{"compound": "KTlO2(11-20) surface", "space_group": "R-3m, No. 166", "system": "film thickness 5.2 Å", "method": "LAK", "VBM depth below vacuum [eV]": 4.78}
{"compound": "Sc2HfIr3", "space_group": "P4/mmm, No. 123", "method": "DFT-PBEsol", "stiffness matrix element C33 [GPa]": 258.6, "stiffness matrix element C44 [GPa]": 85.45, "Poisson's ratio (Hill)": 0.320, "polycrystalline longitudinal sound velocity [km/s]": 4.493, "transverse elastic wave velocity in the polycrystal [km/s]": 2.312, "θD from the mean sound velocity [K]": 302.5}